DFT results

Within DFT (r2SCAN), a (001) slab of scheelite-type SrZnF₄ (11.6 Å slab) is found to have a γ_surf of 0.5 J/m^2.

Within r2SCAN+D3(BJ)-ATM, a (010) slab of RbAgH₂Br₄ (space group I222) (12.1 Å slab) is found to have an ionisation energy of 6.0 eV.

Within PET-OMat-S (machine-learned potential), a (112̄0) slab of Ru₂CoNi₃ (space group P3m1) (6.5 Å slab) is found to have a γ_surf of 2.5 J/m^2.

Within HISS, the (110) surface of TiVO4 (space group Pmma) (7.9 Å film) is found to have a magnetic moment per atom of 0.2 μB/atom.

A (100) slab of Cs₄RuO₄ (space group I4/m) (12.8 Å slab) was studied in hybrid DFT (HSE06) (remark: not the ground state), where its calculated band-gap energy equals 1.5 eV.

Within DFT (PBEsol), a (100) slab of PtAu (space group Cmmm) (6.9 Å slab) is found to have a work function Φ of 5.0 eV.

Cs₂HfBr₅I (space group I4mm) was studied in PET-OMat-S+D3(BJ) (machine-learned potential), where its average volume per atom equals 37 Å³/atom.

A sheet of PdSe₆I₂ was studied in rVV10, where its CBM depth below vacuum equals 4.7 eV.

Within DFT (r2SCAN), Sn at the Zn position in Sc₂ZnAl₃ (space group P6₃/mmc) (sublattice concentration 1/6) is found to have a density of electronic states g(E) within roughly 0.4 eV on either side of the Fermi level of 0.612 states/eV per atom.

Within mBEEF, a (101) slab of Pt₄NiAu (space group P4/mmm) (10.7 Å slab) is found to have a work function Φ of 5.2 eV.

Within OFR2, a neutral Y-on-Sc antisite in YScPd₂ (space group Fm3̄m) (32-atom supercell) is found to have a density of electronic states g(E) within roughly 0.4 eV on either side of the Fermi level of 0.656 states/eV per atom.

Within DFT (PBEsol), a (110) film of Fr₃Bi (with a thickness of about 10 Å) (remark: doubtful) is found to have a density of electronic states g(E) within roughly 0.2 eV on either side of the Fermi level of 0.659 states/eV per atom.